First-principles data

- Li3BN2 in P21/c: r²SCAN G-modulus 37 GPa, E-modulus 94 GPa
- Al₃₅O₃N₃₃ in P3m1, No. 156: r²SCAN G-modulus 124 GPa, E-modulus 309 GPa
- GaInAs₂ in Pmn2₁, No. 31: r2SCAN+rVV10 G-modulus 36 GPa, E-modulus 92 GPa
- Ra2PO2N2H in Pnma: r2SCAN+D4 G-modulus 40 GPa, E-modulus 101 GPa
- BaAcSiO3N in Pnma: r²SCAN G-modulus 43.2 GPa, E-modulus 114 GPa
- NaAl7ON7H in C2/m: r²SCAN G-modulus 91 GPa, E-modulus 224 GPa
- PtNiW in C2/c, No. 15: r²SCAN G-modulus 121 GPa, E-modulus 318 GPa
- Hg₃Ge₂₃ in Pm3̄n, No. 223: r²SCAN G-modulus 47 GPa, E-modulus 113 GPa
- AlZn₃Pt₄ in P4/mmm, No. 123: r²SCAN G-modulus 76 GPa, E-modulus 202 GPa
- YZrRh2 in Amm2: r²SCAN G-modulus 31 GPa, E-modulus 86 GPa
- SnAlLa₅BaN₂ in P4/mmm, No. 123: r²SCAN G-modulus 37 GPa, E-modulus 92 GPa
- Mo₃Cs₂O₁₀ in C2/c, No. 15: r²SCAN G-modulus 8 GPa, E-modulus 22 GPa
- Al₃CdAg₄ in P3m1, No. 156: PBEsol G-modulus 38 GPa, E-modulus 102 GPa
- NiFe₃Si₄ in R3, No. 146: r²SCAN G-modulus 136 GPa, E-modulus 341 GPa
- Cu₂Se in P4₃2₁2, No. 96: PBEsol G-modulus 32 GPa, E-modulus 86 GPa
- Hf8Cu5Pb2 in I4/mmm: r²SCAN G-modulus 44 GPa, E-modulus 116 GPa
- Bi₁₂CaSr₃ in Im3̄m, No. 229: r2SCAN+rVV10 G-modulus 13 GPa, E-modulus 36 GPa
- FeNb2O3 in P4/mmm: PBEsol G-modulus 122 GPa, E-modulus 309 GPa
- Ir₃RuCsAs₄ in Pma2, No. 28: r²SCAN G-modulus 22 GPa, E-modulus 55 GPa
- Ti₁₂Si₁₇As₇ in Amm2, No. 38: r²SCAN G-modulus 107 GPa, E-modulus 254 GPa
- Rb3Cr7O12 in C2/m: r²SCAN G-modulus 65 GPa, E-modulus 165 GPa
- AlSm₃O₆ in P2₁/c, No. 14: r2SCAN+rVV10 G-modulus 73 GPa, E-modulus 191 GPa
- V₇Nb₇MgAsO₃₂ in P1, No. 1: r2SCAN+U G-modulus 102 GPa, E-modulus 266 GPa
- Ni(HCO₃)₂ in Pbca, No. 61: r2SCAN+U G-modulus 18 GPa, E-modulus 48 GPa
- InNi₃SbS₂ in R3̄m, No. 166: r²SCAN G-modulus 40 GPa, E-modulus 103 GPa
- MoOsIr2 in Cmcm: r²SCAN G-modulus 229 GPa, E-modulus 571 GPa
- Au₅K in P6/mmm, No. 191: r²SCAN G-modulus 30 GPa, E-modulus 80 GPa
- Sn₂In₂O₇ in Fd3̄m, No. 227: r²SCAN G-modulus 81 GPa, E-modulus 212 GPa
- Tl4CaTe3 in I4/mcm: r2SCAN+rVV10 G-modulus 17 GPa, E-modulus 44 GPa
- ZrLuN₂ in Pmma, No. 51: PBEsol G-modulus 161 GPa, E-modulus 390 GPa
- Ir₆Sr₂NaB₆ in Fddd, No. 70: r²SCAN G-modulus 69 GPa, E-modulus 184 GPa
- Ge₂SiO₆ in P4₂/mnm, No. 136: r²SCAN G-modulus 170 GPa, E-modulus 423 GPa